Relaxed structures from a DFT study of Hf on Si's site next to N on O's site in SiO2 (P3221)

They can include metastable forms and reference structures, such as a clean host or a free molecule. Learned potentials proposed many of the starting structures, and made any amorphous part.

A periodic cell (HfNO95Si47, charge +2, net moment 1 μB), relaxed in HSE06:
144
Lattice="-12.4556 4.3147 0 -2.4911 -12.9442 0 7.4733 4.3147 10.9336" pbc="T T T"
Si -11.116 -2.244 0.001
Si -1.131 -2.149 0.034
Si -8.548 -6.5 0.08
Si -3.769 -6.284 0.085
O -2.481 -10.488 0.583
O -2.257 -6.116 0.611
O -4.754 -1.784 0.627
O -4.995 -10.035 0.665
O -7.076 -6.328 0.68
O -11.885 -6.018 0.735
O -9.698 -2.082 0.691
O -7.276 2.602 0.671
O 0.187 -1.74 0.863
O -12.296 -2.617 1.015
O -9.754 1.864 0.987
O -2.297 -2.574 1.058
O -4.839 1.828 1.059
O -7.189 -2.562 1.16
O -9.524 -6.855 1.304
O -4.64 -6.837 1.318
Si -3.875 -10.587 1.637
Si -1.214 -6.515 1.779
Si -3.697 -2.216 1.762
Si -11.091 2.076 1.844
Si -6.241 2.111 1.8
Si -6.115 -6.626 1.948
Si -8.612 -2.353 1.87
Si -10.975 -6.607 1.957
O -1.715 0.898 2.215
O -11.489 0.66 2.506
O -6.73 0.754 2.512
O -11.537 -7.97 2.589
O -1.671 -7.842 2.55
O -4.222 -3.506 2.57
O -6.572 -7.947 2.749
O -9.057 -3.682 2.654
O -1.018 -5.308 2.807
O -3.489 -0.98 2.781
O -3.492 -9.664 2.854
O -6.088 -5.356 2.936
O -8.552 -1.109 2.889
O -6.068 3.269 2.907
O 1.594 -1.163 3.022
O -10.941 -5.474 3.09
Si -2.54 0.14 3.425
Si -2.577 -8.598 3.642
Si -0.058 -4.269 3.586
Si -7.615 -0.014 3.616
Si -7.652 -8.642 3.739
Si -5.116 -4.289 3.656
Si -9.932 4.253 3.741
Si -10.043 -4.321 3.762
O -0.955 -3.1 4.239
O -3.615 -7.601 4.342
O -11.045 -3.205 4.344
O -3.478 1.152 4.27
O -8.596 -7.504 4.382
O -1.476 -0.531 4.435
O -8.563 1.022 4.399
O 1.556 1.035 4.416
O -6.039 -3.259 4.479
O -1.636 -9.366 4.692
O -4.134 -5.041 4.691
O -6.628 -0.714 4.69
O 0.755 -5.015 4.753
O -9.158 -4.967 4.939
O -8.989 3.548 4.869
O -4.422 3.498 4.939
Si -1.075 -1.858 5.251
Si -3.693 -6.404 5.418
Si -8.694 -6.387 5.545
Si 1.266 -6.363 5.458
Si -6.194 -2.032 5.496
Si -3.788 2.136 5.516
Si 1.314 2.234 5.462
Si -8.689 2.115 5.571
O -2.221 -6.22 6.028
O -9.746 -1.787 6.125
O 0.275 -1.58 6.076
O -7.248 -6.168 6.208
O -4.792 -1.73 6.263
O -2.407 2.471 6.272
O 2.681 2.519 6.255
O -2.204 -2.208 6.361
O 0.148 1.809 6.5
O -7.347 2.072 6.488
O -4.729 -6.831 6.573
O 0.254 -6.812 6.627
O 2.6 -2.604 6.597
O -7.26 -2.39 6.649
O -4.801 1.462 6.632
O -7.265 6.066 6.654
Si -3.578 -2.304 7.133
Si -1.226 -6.61 7.227
Si -6.14 -6.561 7.296
Si -8.729 -2.236 7.274
Si 1.197 -2.191 7.253
Si 3.766 2.044 7.347
Si -1.218 2.091 7.281
Si -6.132 1.807 7.488
O -3.849 -3.777 7.71
O 0.526 -3.511 7.878
O -1.654 -7.973 7.97
O 3.303 -7.903 8.018
O -1.643 0.706 8.047
O 3.3 0.682 8.075
O -4.099 5.041 8.065
O -1.275 -5.39 8.281
O -5.966 -5.311 8.313
O 3.747 -5.339 8.376
O 1.392 -1.095 8.421
O -5.913 3.102 8.408
O -1.071 3.229 8.398
O 3.909 3.228 8.431
O -3.451 -1.254 8.479
O -6.489 0.499 8.583
Si -4.892 -4.261 8.877
Si -0.302 -4.331 8.985
Si 2.432 -8.689 9.132
Si -2.403 -0.126 9.138
Si 2.29 0.029 9.147
Si -4.964 4.206 9.125
Si -0.132 4.342 9.097
Si 4.524 -4.324 9.298
O -5.561 -2.847 9.33
O -1.054 5.502 9.723
O 3.689 -3.091 9.824
O 1.323 1.159 9.761
O 0.699 -5.131 9.945
O -1.178 -3.314 9.877
O -3.619 0.692 9.939
O 1.583 -7.625 9.984
Hf -5.079 -1.132 10.013
O -5.844 5.2 10.018
O -4.118 -4.905 10.128
O -3.94 3.356 10.051
O 5.933 3.454 10.094
O -1.506 -0.799 10.262
O 0.725 3.657 10.279
O 3.142 -0.621 10.366
N 5.31 -5.261 10.626
Si -1.192 6.655 10.843
Si 1.177 -6.348 10.856
Si 1.266 2.282 10.923

A periodic cell (HfNO95Si47, charge +1, net moment 2 μB), relaxed in HSE06:
144
Lattice="-12.4556 4.3147 0 -2.4911 -12.9442 0 7.4733 4.3147 10.9336" pbc="T T T"
Si -6.186 -10.678 0.011
Si -8.546 -6.396 0.008
Si -11.252 -2.181 0.017
Si -1.267 -2.058 0.009
Si -8.686 2.225 0.032
O -2.33 -6.099 0.598
Hf -13.575 -5.481 0.594
O -7.121 -6.057 0.672
O -4.85 -1.875 0.722
O -12.29 2.534 0.692
O -4.768 -10.45 0.75
O -11.715 -5.847 0.829
O -7.289 2.475 0.77
O -12.428 -2.876 0.944
O -9.966 -1.876 0.919
O -7.393 -2.493 1.028
O -2.332 -2.514 1.131
O -9.81 1.736 1.073
O -4.773 1.82 1.12
O -9.457 -7.009 1.202
O -4.712 -6.825 1.155
O -2.316 -10.994 1.481
Si -1.315 -6.67 1.696
Si -3.768 -2.302 1.835
Si -11.224 2.03 1.79
Si -10.848 -6.659 1.921
Si -6.148 -6.574 1.85
Si -8.732 -2.273 1.885
Si -6.182 2.05 1.86
Si -3.842 -10.898 1.987
O -1.87 -8.159 2.259
O -11.653 -7.973 2.396
O -6.657 -7.952 2.504
O 0.71 -3.652 2.469
O -9.071 -3.663 2.627
O -4.199 -3.675 2.561
O -1.809 0.639 2.58
O -6.621 0.674 2.568
O -1.029 -5.613 2.86
O 1.402 -1.116 2.887
O -6.048 -5.462 3.015
O -3.678 -1.152 2.963
O -8.534 -1.093 2.962
O -6.051 3.221 2.962
O -3.833 -9.725 3.121
O -10.693 -5.679 3.188
Si -10.109 4.325 3.543
Si -2.739 -8.664 3.631
Si -7.568 -8.639 3.649
Si -0.141 -4.442 3.583
Si -5.134 -4.327 3.703
Si -2.701 -0.108 3.696
Si -7.584 0 3.673
Si -9.918 -4.398 3.781
O 1.436 1.142 4.24
O -3.473 -7.42 4.313
O -8.455 -7.514 4.388
O -11.004 -3.375 4.389
O -1.1 -3.412 4.362
O -6.075 -3.218 4.396
O -8.506 1.131 4.356
O -3.58 0.992 4.466
O -1.667 -9.311 4.635
O 0.856 -5.143 4.629
O -1.706 -0.863 4.711
O -4.113 3.577 4.721
O -9.185 3.665 4.672
O -6.667 -0.698 4.799
O -8.936 -4.95 4.931
O -4.205 -4.982 4.852
Si 1.328 -6.458 5.426
Si -1.184 -2.201 5.435
Si -8.639 2.349 5.404
Si 1.312 2.273 5.383
Si -8.594 -6.403 5.549
Si -3.656 -6.338 5.515
Si -6.165 -2.049 5.507
Si -3.683 2.229 5.491
O -7.201 2.767 6.009
O -9.691 -1.858 6.092
O 0.256 -1.905 6.094
O 2.725 2.537 6.102
O -2.223 -6.069 6.186
O -4.711 -1.808 6.167
O -2.274 2.484 6.223
O -7.194 -6.238 6.315
O 0.237 1.83 6.495
O 0.262 -6.838 6.57
O -2.23 -2.617 6.592
O 2.794 -2.412 6.573
O -4.789 1.846 6.596
O -7.254 6.095 6.583
O -4.681 -6.859 6.658
O -7.193 -2.462 6.686
Si 1.34 -2.238 7.247
Si -6.24 2.207 7.173
Si -1.146 -6.547 7.29
Si -8.672 -2.221 7.286
Si -3.634 -2.249 7.277
Si -1.147 2.054 7.291
Si 3.77 2.09 7.252
Si -6.096 -6.625 7.409
O -6.95 0.874 7.717
O -1.654 -7.901 7.993
O 0.928 -3.619 7.973
O -1.539 0.677 8.035
O 3.256 0.756 7.993
O 3.333 -7.877 8.051
O -4.162 -3.566 8.054
O -4.04 4.99 8.206
O 3.791 -5.317 8.347
O 1.385 -1.049 8.341
O 3.905 3.283 8.33
O -0.982 -5.389 8.394
O -3.46 -1.081 8.367
O -1.005 3.224 8.393
O -6.075 3.287 8.357
O -6.002 -5.388 8.471
Si -7.817 0.242 8.906
Si 2.344 -8.6 9.101
Si -0.025 -4.293 9.085
Si -2.509 -0.02 9.116
Si 2.275 0.077 9.078
Si -0.105 4.354 9.101
Si -5.026 -4.324 9.155
Si -5.134 4.299 9.178
O 3.678 -3.005 9.641
O 1.304 1.186 9.727
O 1.403 -7.513 9.822
O -0.958 -3.173 9.766
O -3.47 1.095 9.774
O -6.092 5.407 9.839
O -1.072 5.457 9.779
O -6.763 -0.244 10.016
N -5.861 -2.993 10.064
O 0.87 -4.982 10.234
O 5.736 3.612 10.22
O -4.144 -4.985 10.308
O -1.669 -0.731 10.294
O 3.153 -0.559 10.285
O 0.807 3.701 10.259
O -4.347 3.509 10.351
Si 3.668 -1.961 10.874
Si 1.208 2.282 10.909

A periodic cell (HfNO95Si47, net moment 1 μB), relaxed in HSE06:
144
Lattice="-12.4556 4.3147 0 -2.4911 -12.9442 0 7.4733 4.3147 10.9336" pbc="T T T"
Si -6.152 -10.675 0.005
Si -8.552 -6.389 0.033
Si -11.169 -2.121 0.02
Hf -13.551 -6.103 0.06
O -2.25 -6.113 0.608
O -4.738 -10.414 0.732
O -7.103 -6.075 0.662
O -4.762 -1.853 0.711
O -12.238 2.522 0.679
O -7.247 2.48 0.706
O -11.781 -5.87 0.78
O -9.772 -1.819 0.76
O -12.251 -2.613 1.11
O -7.263 -2.512 1.105
O -2.269 -2.527 1.122
O -9.752 1.772 1.103
O -4.74 1.827 1.116
O -4.674 -6.808 1.168
O -9.472 -6.919 1.255
O -2.299 -11.125 1.376
Si -6.116 -6.56 1.843
Si -1.233 -6.613 1.761
Si -3.697 -2.3 1.836
Si -11.177 2.055 1.798
Si -6.164 2.068 1.822
Si -3.776 -10.876 1.944
Si -10.904 -6.579 1.916
Si -8.664 -2.249 1.85
O -1.752 -8.005 2.417
O -11.639 -7.924 2.436
O -6.632 -7.929 2.518
O 0.775 -3.615 2.508
O -6.616 0.703 2.544
O -4.154 -3.663 2.567
O -9.103 -3.615 2.581
O -1.823 0.701 2.579
O -1.079 -5.464 2.89
O -8.508 -1.076 2.948
O 1.414 -1.073 2.88
O -6.045 3.245 2.918
O -6.036 -5.424 2.988
O -3.608 -1.154 2.97
O -3.697 -9.701 3.053
O -10.779 -5.57 3.165
Si -7.576 -8.62 3.632
Si -2.651 -8.616 3.625
Si -0.14 -4.361 3.609
Si -10.101 4.357 3.562
Si -5.111 -4.312 3.697
Si -2.691 -0.052 3.698
Si -7.562 0.022 3.656
Si -9.943 -4.331 3.754
O -3.488 -7.42 4.282
O -8.493 1.14 4.35
O 1.43 1.155 4.267
O -8.494 -7.506 4.35
O -10.958 -3.278 4.421
O -1.065 -3.278 4.363
O -6.043 -3.188 4.376
O -3.623 1.016 4.455
O -1.693 -9.295 4.734
O 0.819 -5.071 4.691
O -1.687 -0.749 4.748
O -4.151 3.591 4.728
O -9.19 3.666 4.69
O -6.626 -0.668 4.771
O -4.22 -4.989 4.863
O -8.945 -4.932 4.868
Si -8.656 2.34 5.416
Si 1.279 2.27 5.423
Si -8.607 -6.377 5.5
Si -3.672 -6.37 5.483
Si 1.313 -6.387 5.474
Si -1.172 -2.097 5.459
Si -6.165 -2.029 5.496
Si -3.715 2.243 5.497
O 0.257 -1.809 6.143
O -7.231 2.736 6.062
O -7.19 -6.224 6.235
O -2.268 -6.084 6.212
O -4.735 -1.8 6.21
O -9.742 -1.749 6.197
O -2.299 2.485 6.222
O 2.688 2.517 6.16
O -4.71 -7.01 6.54
O 0.199 1.768 6.514
O 0.226 -6.833 6.576
O -2.224 -2.536 6.597
O -7.249 -2.442 6.613
O 2.765 -2.446 6.563
O -4.809 1.853 6.612
O -7.258 6.133 6.552
Si -6.265 2.155 7.215
Si -6.109 -6.756 7.295
Si -1.181 -6.56 7.304
Si -3.651 -2.302 7.296
Si -8.675 -2.208 7.322
Si 1.335 -2.228 7.273
Si -1.189 2.016 7.295
Si 3.778 2.08 7.266
O -6.935 0.793 7.739
O -4.106 -3.713 7.932
O -1.669 -7.923 8.009
O 3.306 -7.901 8.004
O 0.865 -3.602 7.976
O -1.651 0.643 8.014
O 3.313 0.726 8.006
O -4.152 4.838 7.987
O -5.894 -5.647 8.43
O -1.011 -5.401 8.411
O 1.444 -1.069 8.392
O -6.136 3.193 8.443
O -1.003 3.167 8.411
O 3.911 3.255 8.363
O 3.851 -5.373 8.458
O -3.518 -1.181 8.46
Si -5.046 -4.428 9.037
Si -7.766 0.213 8.991
Si 2.368 -8.618 9.099
Si -0.059 -4.301 9.099
Si -2.571 -0.058 9.144
Si 2.346 0.056 9.111
Si -5.13 4.248 9.13
Si -0.108 4.307 9.116
N -6.098 -3.212 9.564
O 3.711 -3.004 9.659
O 1.441 -7.528 9.836
O -0.989 -3.206 9.824
O -3.515 1.051 9.83
O 1.372 1.166 9.757
O -6.028 5.4 9.808
O -1.081 5.389 9.807
O -6.722 -0.2 10.133
O -4.131 -5.021 10.233
O 0.878 -4.996 10.211
O 5.779 3.594 10.203
O -1.646 -0.73 10.282
O 3.236 -0.56 10.313
O -4.219 3.546 10.256
O 0.828 3.664 10.262
Si 3.749 -1.97 10.905
Si 6.265 2.24 10.922
Si 1.282 2.27 10.93
Si -1.195 6.542 10.931

A periodic cell (HfNO95Si47, charge +2, net moment 1 μB), relaxed in DD-r2SCAN (41.7% exact exchange):
144
Lattice="-12.2604 4.2471 0 -2.4521 -12.7414 0 7.3562 4.2471 10.7833" pbc="T T T"
Si -1.085 -2.055 0.025
Si -8.396 -6.363 0.07
Si -3.686 -6.16 0.064
O -2.17 -5.998 0.546
O -2.388 -10.323 0.63
O -4.842 -9.881 0.596
O -6.916 -6.247 0.629
O -9.489 -2.024 0.645
O -4.612 -1.746 0.573
O -7.069 2.569 0.61
O -11.642 -5.895 0.701
O -11.986 2.548 0.781
O -12.057 -2.601 0.998
O -9.503 1.837 1.029
O -2.182 -2.518 1.089
O -4.679 1.8 1.111
O -7.014 -2.511 1.156
O -9.327 -6.748 1.304
O -4.514 -6.718 1.309
Si -3.787 -10.445 1.616
Si -1.177 -6.439 1.726
Si -3.606 -2.203 1.731
Si -8.445 -2.339 1.833
Si -10.876 2.026 1.808
Si -6.108 2.059 1.781
Si -5.994 -6.552 1.909
Si -10.785 -6.522 1.921
O -1.71 0.846 2.154
O -1.686 -7.772 2.423
O -11.32 0.609 2.405
O -6.637 0.703 2.435
O -11.357 -7.889 2.504
O -4.156 -3.511 2.464
O -8.925 -3.676 2.556
O -6.464 -7.877 2.669
O -1.004 -5.283 2.795
O -3.452 -1.012 2.792
O -3.476 -9.56 2.873
O -6.001 -5.317 2.922
O -8.413 -1.146 2.893
O -5.995 3.179 2.916
O 1.557 -1.184 3.014
O -10.776 -5.435 3.084
Si -2.522 0.137 3.38
Si -0.062 -4.206 3.513
Si -2.555 -8.458 3.573
Si -5.046 -4.22 3.585
Si -7.506 -0.014 3.568
Si -7.536 -8.507 3.692
Si -9.892 -4.257 3.697
Si -9.779 4.185 3.681
O -0.944 -3.016 4.113
O -3.552 -7.419 4.24
O -10.874 -3.116 4.233
O -3.454 1.164 4.185
O -8.45 -7.341 4.29
O -5.952 -3.144 4.34
O -8.452 1.042 4.298
O 1.536 1.063 4.307
O -1.465 -0.481 4.412
O -1.591 -9.156 4.632
O -4.077 -4.9 4.662
O 0.752 -4.888 4.703
O -6.528 -0.642 4.676
O -8.848 3.527 4.829
O -9.01 -4.843 4.891
O -4.355 3.479 4.913
Si -1.025 -1.818 5.162
Si -3.592 -6.259 5.34
Si 1.28 -6.237 5.365
Si -6.064 -1.976 5.412
Si -3.698 2.124 5.445
Si 1.354 2.248 5.363
Si -8.508 -6.249 5.464
Si -8.528 2.096 5.493
O -2.112 -6.09 5.9
O 0.341 -1.571 5.94
O -9.527 -1.752 5.987
O -7.048 -6.041 6.066
O -4.653 -1.709 6.142
O -2.29 2.441 6.13
O 2.747 2.503 6.095
O -2.096 -2.211 6.297
O 0.248 1.829 6.445
O -7.167 2.017 6.354
O -4.571 -6.704 6.52
O 0.313 -6.695 6.554
O 2.622 -2.565 6.558
O -7.089 -2.374 6.573
O -4.65 1.444 6.591
O -7.058 5.984 6.605
Si -3.475 -2.285 7.036
Si -1.171 -6.518 7.116
Si 1.198 -2.178 7.15
Si -5.999 -6.458 7.188
Si -8.562 -2.231 7.154
Si 3.752 1.994 7.23
Si -1.143 2.06 7.166
Si -6.004 1.76 7.395
O -3.782 -3.735 7.613
O 0.515 -3.496 7.734
O -1.639 -7.883 7.802
O 3.232 -7.825 7.851
O 3.231 0.631 7.888
O -1.562 0.662 7.873
O -4.03 4.935 7.895
O -1.252 -5.35 8.207
O -5.872 -5.247 8.238
O 3.691 -5.304 8.278
O 1.333 -1.099 8.325
O -5.831 3.036 8.325
O -1.067 3.156 8.318
O -3.354 -1.239 8.364
O 3.84 3.124 8.358
O -6.373 0.459 8.474
Si -4.826 -4.174 8.777
Si -0.327 -4.241 8.866
Si 2.358 -8.531 8.998
Si -2.325 -0.1 8.993
Si 2.241 0.035 8.994
Si -4.903 4.173 8.984
Si -0.134 4.289 8.962
Si 4.44 -4.277 9.183
O -5.492 -2.76 9.175
O 1.307 1.189 9.581
O -1.034 5.468 9.551
O 1.487 -7.421 9.742
O -1.208 -3.173 9.668
O 3.631 -3.029 9.665
O -3.537 0.75 9.734
O -5.784 5.217 9.79
O 0.634 -4.948 9.914
Hf -4.979 -1.055 9.853
O -4.059 -4.776 10.038
O -3.903 3.387 9.965
O 5.802 3.506 10.031
O -1.468 -0.711 10.166
O 3.093 -0.579 10.215
O 0.726 3.651 10.153
N 5.234 -5.165 10.523
Si 1.169 -6.205 10.71
Si -1.126 6.584 10.696
Si -3.553 2.078 10.769
Si 1.284 2.28 10.758

A periodic cell (HfNO95Si47, charge +1, net moment 2 μB), relaxed in DD-r2SCAN (41.7% exact exchange):
144
Lattice="-12.2604 4.2471 0 -2.4521 -12.7414 0 7.3562 4.2471 10.7833" pbc="T T T"
Si -6.057 -10.493 0.021
Si -8.386 -6.281 0.017
Si -11.082 -2.167 0.014
Si -1.217 -2.014 0.012
Si -8.508 2.232 0.021
O -6.946 -5.972 0.63
O -2.261 -5.977 0.559
Hf -13.306 -5.301 0.617
O -12.03 2.478 0.644
O -4.624 -10.284 0.705
O -4.718 -1.84 0.673
O -7.089 2.457 0.697
O -11.472 -5.796 0.768
O -12.237 -2.894 0.939
O -9.794 -1.883 0.892
O -7.228 -2.441 1.054
O -9.572 1.735 1.104
O -9.238 -6.892 1.239
O -4.583 -6.726 1.174
O -2.237 -2.482 1.154
O -4.625 1.779 1.158
O -2.206 -10.786 1.493
Si -1.298 -6.558 1.676
Si -6.025 -6.494 1.831
Si -3.683 -2.28 1.808
Si -11.003 1.992 1.768
Si -6.056 1.999 1.829
Si -10.655 -6.58 1.894
Si -8.582 -2.269 1.87
Si -3.733 -10.737 1.951
O -1.868 -8.019 2.236
O -11.452 -7.887 2.356
O 0.737 -3.622 2.415
O -6.554 -7.864 2.451
O -4.147 -3.644 2.503
O -6.557 0.632 2.484
O -1.752 0.598 2.51
O -8.919 -3.663 2.574
O -1.001 -5.526 2.833
O -3.619 -1.154 2.944
O 1.365 -1.11 2.878
O -5.964 -5.407 3.006
O -8.435 -1.113 2.963
O -5.964 3.133 2.956
O -3.784 -9.596 3.099
O -10.577 -5.598 3.157
Si -0.138 -4.345 3.535
Si -9.962 4.271 3.505
Si -7.469 -8.498 3.605
Si -2.729 -8.514 3.599
Si -2.663 -0.084 3.636
Si -7.497 0.006 3.618
Si -9.793 -4.331 3.732
Si -5.073 -4.252 3.659
O -3.468 -7.27 4.244
O -1.098 -3.284 4.238
O 1.404 1.178 4.156
O -8.354 -7.355 4.289
O -10.85 -3.263 4.278
O -6.004 -3.128 4.307
O -3.539 1.047 4.334
O -8.405 1.153 4.26
O -1.659 -9.113 4.614
O 0.812 -5.003 4.63
O -1.703 -0.783 4.704
O -4.074 3.581 4.718
O -9.068 3.653 4.664
O -4.155 -4.858 4.827
O -6.578 -0.638 4.757
O -8.849 -4.849 4.91
Si -8.498 2.332 5.339
Si 1.313 2.272 5.318
Si 1.322 -6.328 5.357
Si -1.153 -2.132 5.355
Si -6.054 -1.983 5.431
Si -3.611 2.221 5.415
Si -8.452 -6.292 5.482
Si -3.59 -6.208 5.454
O -7.047 2.713 5.899
O 0.293 -1.87 5.981
O -9.492 -1.824 5.979
O -4.592 -1.762 6.046
O 2.737 2.515 5.994
O -2.138 -5.967 6.065
O -2.191 2.443 6.107
O -7.037 -6.143 6.194
O 0.309 -6.742 6.52
O -2.153 -2.594 6.517
O 2.787 -2.379 6.525
O -4.672 1.795 6.533
O 0.288 1.81 6.453
O -7.094 5.976 6.546
O -4.562 -6.738 6.62
O -7.035 -2.409 6.63
Si -6.131 2.132 7.071
Si -1.113 -6.471 7.191
Si -3.565 -2.252 7.168
Si -8.521 -2.205 7.191
Si 1.326 -2.226 7.156
Si -1.112 1.998 7.199
Si 3.725 2.03 7.163
Si -5.993 -6.544 7.322
O -6.864 0.808 7.567
O -1.656 -7.827 7.831
O 0.887 -3.606 7.838
O 3.172 0.698 7.847
O 3.271 -7.8 7.903
O -4.137 -3.572 7.874
O -1.532 0.616 7.889
O -3.997 4.858 8.065
O -0.987 -5.357 8.327
O 3.705 -5.27 8.275
O -3.41 -1.139 8.3
O 1.326 -1.071 8.269
O -1.019 3.129 8.33
O -6.009 3.175 8.277
O 3.829 3.182 8.27
O -5.946 -5.347 8.411
Si 4.539 -4.01 8.781
Si 2.298 -8.47 8.983
Si -4.976 -4.253 9.027
Si -0.049 -4.236 8.973
Si -2.478 -0.046 8.993
Si 2.204 0.074 8.956
Si -0.126 4.286 8.974
Si -5.081 4.21 9.057
O 3.595 -2.918 9.477
O -0.97 -3.1 9.613
O -3.442 1.076 9.605
O 1.259 1.207 9.567
O -1.068 5.414 9.612
O 1.375 -7.359 9.66
O -6.015 5.344 9.675
N -5.797 -2.898 9.889
O -6.672 -0.181 9.899
O 0.842 -4.869 10.141
O 5.646 3.59 10.121
O 0.785 3.688 10.146
O -4.079 -4.857 10.184
O -1.632 -0.685 10.19
O 3.076 -0.514 10.176
O -4.316 3.453 10.251
Si 3.617 -1.908 10.721
Si 1.209 2.275 10.76

A periodic cell (HfNO95Si47, net moment 1 μB), relaxed in DD-r2SCAN (41.7% exact exchange):
144
Lattice="-12.2604 4.2471 0 -2.4521 -12.7414 0 7.3562 4.2471 10.7833" pbc="T T T"
Si -6.039 -10.49 0.008
Si -8.411 -6.278 0.032
Si -10.989 -2.074 0.013
Hf -13.327 -5.977 0.071
O -6.957 -5.99 0.624
O -2.19 -6.005 0.573
O -11.997 2.47 0.634
O -7.087 2.455 0.648
O -4.611 -10.265 0.69
O -11.548 -5.768 0.749
O -9.58 -1.799 0.711
O -4.642 -1.815 0.659
O -12.033 -2.573 1.118
O -7.102 -2.478 1.123
O -2.189 -2.494 1.135
O -9.546 1.737 1.129
O -4.62 1.796 1.141
O -4.567 -6.715 1.175
O -9.287 -6.822 1.264
O -2.215 -10.968 1.405
Si -1.216 -6.529 1.733
Si -6.012 -6.49 1.817
Si -3.629 -2.289 1.803
Si -8.517 -2.245 1.821
Si -10.985 1.993 1.776
Si -6.06 2.014 1.791
Si -3.7 -10.743 1.92
Si -10.722 -6.499 1.893
O -1.753 -7.921 2.347
O -11.483 -7.83 2.367
O 0.747 -3.607 2.443
O -6.547 -7.855 2.45
O -4.116 -3.651 2.485
O -8.978 -3.615 2.502
O -6.551 0.649 2.456
O -1.807 0.634 2.509
O -1.093 -5.419 2.885
O -8.404 -1.11 2.944
O 1.371 -1.099 2.878
O -5.981 3.151 2.915
O -3.664 -9.595 3.042
O -5.964 -5.387 2.979
O -3.578 -1.183 2.962
O -10.636 -5.521 3.154
Si -9.968 4.287 3.512
Si -7.489 -8.488 3.583
Si -2.638 -8.49 3.572
Si -5.052 -4.254 3.64
Si -0.171 -4.293 3.561
Si -2.683 -0.056 3.647
Si -7.473 0.014 3.598
Si -9.815 -4.267 3.697
O -8.392 -7.349 4.249
O -3.466 -7.283 4.192
O 1.383 1.163 4.188
O -10.811 -3.183 4.308
O -1.086 -3.18 4.255
O -5.968 -3.114 4.282
O -3.603 1.048 4.337
O -8.388 1.149 4.253
O -1.682 -9.116 4.695
O 0.764 -4.95 4.679
O -1.708 -0.697 4.74
O -6.533 -0.622 4.724
O -9.053 3.649 4.652
O -4.119 3.579 4.712
O -4.16 -4.881 4.815
O -8.834 -4.818 4.834
Si -8.508 2.321 5.338
Si -8.457 -6.258 5.421
Si -3.593 -6.253 5.404
Si 1.305 -6.268 5.398
Si -6.052 -1.979 5.413
Si -1.155 -2.048 5.386
Si -3.652 2.224 5.42
Si 1.276 2.254 5.353
O -7.073 2.68 5.948
O 0.286 -1.784 6.021
O 2.699 2.483 6.04
O -7.021 -6.128 6.094
O -2.17 -5.993 6.076
O -4.612 -1.773 6.085
O -9.54 -1.719 6.068
O -2.221 2.435 6.093
O -4.578 -6.89 6.495
O 0.281 -6.745 6.529
O -2.148 -2.521 6.547
O 2.758 -2.403 6.501
O 0.245 1.746 6.47
O -7.09 6.03 6.506
O -7.089 -2.402 6.552
O -4.692 1.803 6.558
Si -6.155 2.09 7.116
Si -5.999 -6.671 7.189
Si -1.144 -6.49 7.2
Si -3.587 -2.299 7.197
Si -8.525 -2.192 7.218
Si 1.319 -2.214 7.17
Si -1.162 1.959 7.196
Si 3.736 2.021 7.168
O -6.844 0.741 7.607
O -4.084 -3.698 7.79
O 0.831 -3.587 7.832
O -4.111 4.723 7.833
O -1.669 -7.848 7.854
O 3.233 -7.814 7.856
O -1.647 0.588 7.871
O 3.239 0.667 7.856
O -5.848 -5.594 8.35
O -1.014 -5.366 8.331
O 1.383 -1.086 8.306
O -1.028 3.081 8.332
O 3.831 3.157 8.292
O 3.762 -5.317 8.367
O -3.488 -1.211 8.379
O -6.064 3.103 8.351
Si -5.014 -4.361 8.916
Si 4.584 -4.037 8.864
Si 2.311 -8.484 8.976
Si -0.081 -4.241 8.975
Si -2.555 -0.068 9.019
Si 2.279 0.052 8.981
Si -5.074 4.18 8.995
Si -0.139 4.238 8.986
N -6.058 -3.138 9.414
O 3.622 -2.922 9.494
O 1.329 1.186 9.586
O -5.956 5.348 9.632
O -1.088 5.348 9.632
O 1.394 -7.376 9.667
O -1.003 -3.13 9.655
O -3.491 1.056 9.661
O -6.648 -0.153 10.019
O -4.11 -4.905 10.126
O 0.849 -4.879 10.109
O -4.169 3.524 10.138
O 5.678 3.579 10.1
O -1.633 -0.688 10.171
O 3.156 -0.52 10.198
O 0.786 3.643 10.15
Si 3.692 -1.922 10.752
Si 6.183 2.222 10.768
Si 1.274 2.257 10.776
Si -1.166 6.464 10.779
